Q: What does r2SCAN ΔSCF on r2SCAN+rVV10 geometries give for a surface Mo atom (bonded to H, O and 10 Mo; 1.1 Å below the adsorbate-free surface's top heavy atom) beside reacted HCl (split into Cl (on Mo) and H (on Mo)) on (110) surface of molybdenum with a 2×1 superstructure of oxygen in threefold hollows at half-monolayer coverage (0.89 nm⁻² coverage) (remark: other products may be lower)?
A: The core-level Mo 3d5/2 binding energy (from the Fermi level, calibrated to one measured line) is 228.12 eV, the core-level Mo 3d5/2 binding-energy shift (relative to the substrate's own line) is 0.23 eV, the initial-state part of the Mo 3d5/2 shift (relative to the substrate's own line) is 0.30 eV and the final-state (screening) part of the Mo 3d5/2 shift (relative to the substrate's own line) is -0.07 eV.

Task: estimate the RPBE//rev-vdW-DF2 result for the surface reaction TaI5(ads) + AlH3(ads) → AlH3I(ads) + TaI4(ads) on Al-terminated Al3Ta(110) (remark: this method puts whole depositions too far uphill).
Answer: reaction energy (each species adsorbed separately) -1.17 eV

Q: What does LAK + Landauer transport give for O at the Σ17 (410)[001] symmetric tilt grain boundary in fcc Cu (interstitial, 3.79 solute atoms per nm²) (remark: the same calculation in r2SCAN missed its lab check on pure metals' clean boundaries; may not be converged)?
A: The specific resistance added to the clean boundary's is 0.547 fΩ m², the specific resistance is 0.680 fΩ m², the mean electron reflection probability is 43.5 % and the Landauer conductance per area is 0.6401 ×10¹⁵ S/m².

Task: estimate the rev-vdW-DF2 result for conversion of surface-bound cyclo[CCH2CH2CCHCH2CH2CH] to cyclo[CCCH2CH2CCHCH2CH2] by O adatoms, with OH* as co-product, on Ir(211) (remark: not checked against measurements).
Answer: reaction energy (each species adsorbed separately) -0.59 eV

Task: estimate the HSE06 hybrid DFT result for interstitial molecular O2 in amorphous indium zinc oxide (In:Zn = 1:1) (at a site beside a void where it rests at charge 0 as a triplet O2 molecule, with O bonded to In at 2.39 Å, and O bonded to In at 2.64 Å, Fermi level at the conduction band minimum, against O2 gas) (remark: a learned potential made the glass; not checked against measurements, and a related check on crystals missed; without dispersion; one site in one model).
Answer: formation energy (charge 0) 1.67 eV, formation energy (charge -1) 1.05 eV and formation energy (charge -2) 0.67 eV

Task: estimate the ωB97M-V/C-PCM//B3LYP-D4 result for Si-C cleavage by OH⁻(aq) in Si(CH2SiH3)(OH)2-CH2SiH3 (cluster model for SiC or SiCO) (3 additional explicit H₂O, etchant at 1 mol L⁻¹, associative reaction path) (remark: this method missed its lab check; the change with temperature is unreliable).
Answer: log10 of the Eyring rate per bond in s⁻¹ (80 °C, 1 mol/L of etchant) -2.3

Q: What does r2SCAN+rVV10 give for SiHMe3 adsorbed on a free monolayer of MoS2, with one top S in 16 missing (coverage 0.72 per nm², intact) (remark: not checked against measurements)?
A: The adsorption energy (negative if bound) is -0.40 eV.

Q: What does r2SCAN ΔSCF on r2SCAN+rVV10 geometries give for an N atom (in C4H12HfN2; bonded to 2 C and Hf; one of 2 alike) of the adsorbed product of the step N-H* + N-Hf(NMe2)3* → (N)2Hf(NMe2)2* + HNMe2 (earlier: Hf(NMe2)4 binds at N-H and loses NMe2 as HNMe2) on (0001) surface of β-Si3N4 with NH2 and NH coverages of 6.0 and 6.0 nm⁻² (0.67 nm⁻² coverage) (remark: not checked against measurements; the product may have lower forms)?
A: The core-level N 1s binding-energy shift (relative to N bonded to 2 C and Hf in gaseous Hf(NMe2)4) is -1.33 eV, the initial-state part of the N 1s shift (relative to N bonded to 2 C and Hf in gaseous Hf(NMe2)4) is -0.51 eV and the final-state (screening) part of the N 1s shift (relative to N bonded to 2 C and Hf in gaseous Hf(NMe2)4) is -0.82 eV.

Q: What does ωB97M-V//ωB97X-D3(BJ) give for gaseous MoOS (name: oxosulfidomolybdenum) (remark: the singlet is spin-contaminated, so the true gap is probably about twice this)?
A: The electronic energy of the singlet relative to the triplet is 0.24 eV.

Task: estimate the PBEsol on HSE06 geometries result for the complex formed by a Ge dopant on a Si site and an O vacancy (Ge_Si–V_O) in quartz (O2Si) (P3_221, trigonal) (charge -1, spin 1/2, about C1 symmetry, nucleus: Si with 3 O at 1.64 to 1.66 Å and 1 Ge at 2.62 Å, 2.62 Å from the atom with the most spin) (remark: a lower, rearranged state exists; the isotropic part lacks core polarization).
Answer: isotropic ²⁹Si hyperfine coupling a -933 MHz and axial ²⁹Si hyperfine coupling b (A∥ = a + 2b) -29.8 MHz

Q: What does B2GP-PLYP-D3(BJ)//ωB97X-D3(BJ) give for the gas-phase ion-pair formation e⁻ + AsH2(NHMe) → AsH2⁻ + NHMe⁺ (rearranged) + e⁻ (remark: not checked against measurements)?
A: The thermochemical threshold energy at 0 K is 7.32 eV.

Q: What does PBE0-D3(BJ)//ωB97X-D3(BJ) give for gaseous VOBr2 (name: dibromooxovanadium) (remark: not checked against measurements)?
A: The adiabatic ionization energy is 9.65 eV, the vertical electron affinity is 2.69 eV, the adiabatic electron affinity is 3.00 eV and the anion vertical detachment energy is 3.32 eV.

Q: What does rev-vdW-DF2//r2SCAN+rVV10 give for the reaction GeH2(g) + Cl* → GeH2Cl* (insertion in a surface bond) at a surface Ge atom next to Ge on Si(001)-2x1:Cl (2.36 nm² supercell) (remark: not checked against measurements)?
A: The adsorption energy before reaction (negative if bound) is -0.51 eV and the reaction energy (from the separated reactants to the product) is -2.04 eV.

Q: What does DD-PBE0 on r2SCAN geometries give for an excess Ni atom in non-crystalline Si3N4 (EF = Eg/2 above the VBM) (remark: not checked against measurements; a learned potential made the glass; the guest binds to a flaw of the glass in some cells)?
A: The most stable charge state is 1 e.

Q: What does RPBE on r2SCAN geometries give for Cu migration by the vacancy mechanism in WSi2 (I4/mmm) (on W's site, paired with a vacancy of W) (remark: the same calculation in r2SCAN missed its lab check; may not be converged with the cell's size; an upper bound)?
A: The activation energy of diffusion at a fixed vacancy concentration is 6.21 eV.

Task: estimate the transition-state theory on rev-vdW-DF2//r2SCAN+rVV10 result for the reaction Ru(EtCp)2 → C14H17Ru* + H* (by C-H scission, on the surface's metal atoms; Ru(EtCp)2 = bis(ethylcyclopentadienyl)ruthenium) at a full inhibitor layer of bis(dimethylamino)dimethylsilane (bound by SiMe2(NMe2)2 → SiC4H12N* + C2H6N*; 1.1 per nm²) on clean TiN(100) surface (surface cell area 1.78 nm², p = 10 Pa) (remark: not checked against measurements; from a constrained structure, not a true saddle; with estimated vibrations).
Answer: Arrhenius activation energy of the reaction from the adsorbed state (250 °C) 1.53 eV, log10 of the rate constant of the reaction from the adsorbed state in s⁻¹ (250 °C) -1.3 and log10 of the reaction probability per collision (250 °C) -14.3

Task: estimate the r2SCAN+rVV10 result for the reaction MoCl5 → MoCl4* + Cl* (with one of the surface's O pulled off it and onto the Mo) on amorphous TiO2 with 4.1 OH per 100 Å² of surface (surface cell area 1.46 nm²) (remark: one patch of a glass that a learned potential made; other bonds change too).
Answer: Mo-O distance at the transition state (a bond that the reaction forms) 1.73 Å, Cl-Ti distance at the transition state (a bond that the reaction forms) 2.36 Å, Mo-Cl distance at the transition state (a bond that the reaction breaks) 3.17 Å and lower bound on the transition state's imaginary frequency 41 cm-1

Task: estimate the B2GP-PLYP-D3(BJ)//ωB97X-D3(BJ) result for the negative-ion formation pathway Ni(OAc) + e⁻ → OAc⁻ + Ni in the gas phase (remark: not checked against measurements).
Answer: thermochemical threshold energy at 0 K 0.80 eV

Task: estimate the HISS result for H_i defect in amorphous In-Ga-Zn oxide, cation ratio In:Ga:Zn = 5:1:6 (remark: a learned potential made the glass; the activation energy is too high, to judge by measurements).
Answer: standard deviation over samples of the long-range migration barrier from the deepest site (charge +1) 0.12 eV

Q: What does DFT (PBEsol) give for polar orthorhombic (space group No. 29) HfO2 co-substituted with Gd (6.25% of cation sites) and Ce (3.12% of cation sites) plus compensating O-site vacancies (1.56% of O sites) (σ = 0, Hf29Gd2CeO63 SQS (one configuration), monodomain, direction 1 = longest axis, direction 3 = +P defined from the fluorite structure) (remark: not checked against measurements)?
A: The elastic constant C44 is 82 GPa, the elastic constant C55 is 78 GPa and the elastic constant C66 is 112 GPa.

Q: What does CCSD(T)//ωB97X-D3(BJ) give for the gas-phase DEA pathway of Ru(C2H4)(CO) with Ru(CO)⁻ as the ionic fragment and C2H4 as the neutral fragment (remark: not checked against measurements; some of this molecule's thresholds have a large triples correction; a ground state's spin is unsure; spin-contaminated)?
A: The thermochemical threshold energy at 0 K is 0.31 eV.

Q: What does ωB97M-V//ωB97X-D3(BJ) give for gaseous MoCp2(OH)2 (name: bis(cyclopentadienyl)dihydroxomolybdenum) (remark: not checked against measurements; a ground state's spin is unsure)?
A: The adiabatic electron affinity (the anion is rearranged) is 0.75 eV and the anion vertical detachment energy (the anion is rearranged) is 2.22 eV.

Q: What does PBE0-D3(BJ) on r2SCAN+rVV10 geometries give for one He atom in a-Zr2Al2O7 (at the migration bottleneck of one glass model, inside a ring with 1 Al, 3 Zr and 4 O members, centred 1.63 Å from the nearest atom before gas insertion, tightest contact 1.90 Å from guest He to host O) (remark: not checked against measurements; a learned potential made the glass)?
A: The barrier to permeation (highest point of the easiest path through the glass, relative to the free gas) is 1.94 eV and the barrier to diffusion (highest point of the easiest path through the glass, relative to the lowest site) is 1.47 eV.

Q: What does r2SCAN ΔSCF give for an In atom (neighbours O at 2.11, 2.15, 2.16, 2.18 and 2.18 Å; nearest metal Ga at 3.06 Å) in amorphous 2:2:1 indium-gallium-zinc oxide (quenched, defect-free, sample ID 2) (remark: not checked against measurements; a learned potential made the glass)?
A: The core-level In 3d binding-energy shift (relative to its element's mean in the defect-free film) is 0.36 eV.

Q: What does ωB97M(2) with measured sublimation enthalpies give for the reaction RuH2(PF3)4(g) + 4 N2O(g) → Ru(s) + 4 POF3(g) + H2(g) + 4 N2(g) (remark: the same calculation in ωB97M-V missed its lab check)?
A: The reaction enthalpy at 298 K is -12.80 eV.

Task: estimate the HSE06 ΔSCF on r2SCAN geometries result for an O atom (of a hydroxyl; neighbours Ga at 1.93 Å (which has 4 O), Zn at 2.01 Å (5 O), In at 2.30 Å (6 O); H at 0.974 Å; 0.97 Å from the defect) at interstitial H (charge -1; as a hydroxyl; nearest metals Ga at 2.3 Å, Zn at 2.5 Å, In at 2.7 Å, In at 2.8 Å and Zn at 2.8 Å) in amorphous 2:1:1 indium-gallium-zinc oxide (remark: a learned potential made the glass; it may ionize in a larger cell; metals trap two of the electrons, and in HSE06 such forms are almost never as stable as charge +1; includes a lasting rearrangement of the glass; without the cell's charged background, about 0.2 eV higher per unit of positive charge).
Answer: core-level O 1s binding-energy shift (relative to its element's mean in the defect-free film) 2.29 eV

Task: estimate the HSE06 on r2SCAN geometries result for an extra Al atom in hydrogenated amorphous silicon carbonitride (SiCN:H) with 39% H (mean over cells' lowest sites) (remark: not checked against measurements; the glass is a bond-switching model; charge or spin leaves the guest in some cells).
Answer: transition level above valence band (+1/0) 3.02 eV

Q: What does transition-state theory on HSE06-D3(BJ)//r2SCAN+rVV10 give for the reaction Ru(tmm)(CO)3 → Ru(tmm)(CO)2* + CO (Ru(tmm)(CO)3 = tricarbonyl(trimethylenemethane)ruthenium) at a full inhibitor layer of bis(dimethylamino)dimethylsilane (bound by SiMe2(NMe2)2 + H* → SiC4H12N* + C2H7N; 1.7 per nm²), less one molecule per cell, on amorphous HfO2 with 6.7 OH per nm² (1.19 nm² cell, gas at 10 Pa) (remark: not checked against measurements; one patch of a glass that a learned potential made; with estimated vibrations)?
A: The Arrhenius activation energy of desorption of the gaseous product (250 °C) is 0.41 eV and the log10 of the rate constant of desorption of the gaseous product in s⁻¹ (250 °C) is 9.9.

Task: estimate the rev-vdW-DF2//r2SCAN+rVV10 result for the reaction MoO2Cl2 → MoO2Cl* + Cl* at a full inhibitor layer of ethanol (bound by EtOH → C2H5O* + ½ H2; 5.4 per nm²) on clean (0001) surface of cobalt (surface cell area 1.47 nm²) (remark: not checked against measurements; the inhibitors move aside, over an unknown barrier).
Answer: reaction energy (from the separated reactants to the adsorbed products) -0.93 eV

Task: estimate the PBEsol on r2SCAN+rVV10 geometries result for an isolated slab with 2 metal-atom layers built from bulk antipolar Pbca Hf0.5Zr0.5O2 in the (001) orientation (Miller indices referred to a 10.0 × 5.2 × 5.1 Å cell, alternating Hf and Zr planes, clean surface) (remark: not checked against measurements; the film left that phase as it relaxed, and what it became depends on the search).
Answer: excess energy per surface area (mean of both faces, relative to the crystal) 1.393 J/m², energy relative to the bulk monoclinic (P21/c) phase 1182.2 meV per cation and magnitude of the difference between its faces' vacuum levels 0.57 eV

Q: What does r2SCAN meta-GGA give for an H atom (neighbours Zn at 1.65 Å (which has 4 O), In at 1.88 Å (5 O); nearest O at 2.69 and 2.76 Å) at interstitial H (charge -1; as H on metal; nearest metals Zn at 1.6 Å, In at 1.9 Å, Zn at 2.9 Å, In at 3.1 Å and Ga at 3.2 Å) in amorphous InGaZnO4 (cooled at 270 K/ps) (remark: such values missed their lab check, which had only other elements; a learned potential made the glass; usually not the lowest form at this charge)?
A: The quadrupole coupling C_Q of ²H is 0.083 MHz and the field-gradient asymmetry η is 0.04.

Q: What does DFT (PBEsol) give for the wurtzite polymorph of AlN ((0001) thin film, in-plane biaxial strain +1%, homogeneous ferroelectric switching along the path through the planar h-BN-like configuration) (remark: the same calculation in r2SCAN+rVV10 missed its lab check; real films switch at far lower fields)?
A: The intrinsic coercive field from the path's steepest slope (forward) is 31.6 MV/cm and the intrinsic coercive field from the path's steepest slope (backward) is 31.7 MV/cm.